First-principles data

cyclo-[CH(SiCl3)CHCHCHCH] on Si-terminated CoSi2(111) by detailed balance with unit sticking on rev-vdW-DF2 (remark: this method missed its lab check on binding energies) -> log10 of the desorption rate constant in s⁻¹ (200 °C) 10.4, log10 of the desorption rate constant in s⁻¹ (300 °C) 11.6, log10 of the desorption rate constant in s⁻¹ (400 °C) 12.5
SiH2Br2* on Si-terminated TiSi2(021) (C49 phase, cell with a < c < b) by detailed balance with unit sticking on rev-vdW-DF2 (remark: this method missed its lab check on binding energies; some starts fell apart, so it may be short-lived) -> log10 of the desorption rate constant in s⁻¹ (200 °C) 12.6, log10 of the desorption rate constant in s⁻¹ (300 °C) 13.2, log10 of the desorption rate constant in s⁻¹ (400 °C) 13.5
SiH4* on Mo(110) by detailed balance with unit sticking on RPBE//rev-vdW-DF2 (remark: the same calculation in rev-vdW-DF2 missed its lab check on binding energies; some starts fell apart, so it may be short-lived) -> log10 of the desorption rate constant in s⁻¹ (200 °C) -3.6, log10 of the desorption rate constant in s⁻¹ (300 °C) -0.2, log10 of the desorption rate constant in s⁻¹ (400 °C) 2.1
CH3C(CH2)OH* on Ru(10-11) by detailed balance with unit sticking on rev-vdW-DF2 (remark: this method missed its lab check on binding energies) -> log10 of the desorption rate constant in s⁻¹ (200 °C) -0.3, log10 of the desorption rate constant in s⁻¹ (300 °C) 2.9, log10 of the desorption rate constant in s⁻¹ (400 °C) 5.1
Rh(EtCp)(cod) adsorbed on Rh(111), cod: 1,5-cyclooctadiene by detailed balance with unit sticking on r²SCAN+rVV10//rev-vdW-DF2 (remark: the same calculation in rev-vdW-DF2 missed its lab check on binding energies; the slab's lower magnetic state isn't used) -> log10 of the desorption rate constant in s⁻¹ (200 °C) -3.0, log10 of the desorption rate constant in s⁻¹ (300 °C) 0.5, log10 of the desorption rate constant in s⁻¹ (400 °C) 3.0
cyclo[C(CHCH3)CHCHCHCH] adsorbed on Ir(211) by detailed balance with unit sticking on RPBE//rev-vdW-DF2 (remark: the same calculation in rev-vdW-DF2 missed its lab check on binding energies) -> log10 of the desorption rate constant in s⁻¹ (200 °C) -2.8, log10 of the desorption rate constant in s⁻¹ (300 °C) 1.1, log10 of the desorption rate constant in s⁻¹ (400 °C) 3.7
Al(C2H5)2(acac) on IrAl(110) terminated by both Al and Ir, acac: acetylacetonate by detailed balance with unit sticking on rev-vdW-DF2 (remark: this method missed its lab check on binding energies; a bond is so stretched that an adsorbate may be little more than its pieces) -> log10 of the desorption rate constant in s⁻¹ (200 °C) 1.9, log10 of the desorption rate constant in s⁻¹ (300 °C) 5.5, log10 of the desorption rate constant in s⁻¹ (400 °C) 8.1
Si-terminated PtSi(011) slab (axes b < a < c) carrying adsorbed SiH3F by detailed balance with unit sticking on rev-vdW-DF2 (remark: this method missed its lab check on binding energies) -> log10 of the desorption rate constant in s⁻¹ (200 °C) 12.5, log10 of the desorption rate constant in s⁻¹ (300 °C) 12.7, log10 of the desorption rate constant in s⁻¹ (400 °C) 12.9